Computed values

- Cu₂ZnGaTe₄ (I4̄2m), Cu_Zn⁰, 32 atoms per supercell, pure elements as reference: BEEF-vdW (remark: doubtful: it includes the strain energy of another functional's geometry) formation energy 0.7 eV
- magnesium metasilicate (Imm2), V_O⁰ (site 4 of 4), 30 atoms per supercell, pure elements as reference: HSE (remark: doubtful: it includes the strain energy of another functional's geometry) formation energy 6.6 eV
- HfTiIr₂Co₂Zn₂ (P4̄m2), Zn_Hf⁰, 32 atoms per supercell, pure elements as reference: r²SCAN formation energy 1.9 eV
- YRhPt (Imma), Y_Pt⁰, 36 atoms per supercell, pure elements as reference: GGA-PBEsol (remark: doubtful: it relaxed to a cell whose proportions differ from the given one's by over 8%) formation energy 1.9 eV
- Rb2Sn2O3 (R-3m), neutral Rb vacancy (site 2 of 2), 28-atom cell, from the pure elements: GGA-PBEsol formation energy 2.7 eV
- TlCdCrCl₆ (P312), Cd_Cl⁰, 27 atoms per supercell, pure elements as reference: r2SCAN+rVV10 (remark: doubtful: it includes the strain energy of another functional's geometry) formation energy 3.0 eV
- ordered Hg₀.₂₅Zn₀.₇₅S (R3m), Hg_Zn⁰ (site 2 of 6), 48 atoms per supercell, pure elements as reference: GGA-PBEsol formation energy 1.3 eV
- YSc₄ (C2/m), V_Sc⁰, 30-atom simulation cell, Y-rich chemical potentials: DFT-LDA (remark: doubtful: it includes the strain energy of another functional's geometry) formation energy 2.0 eV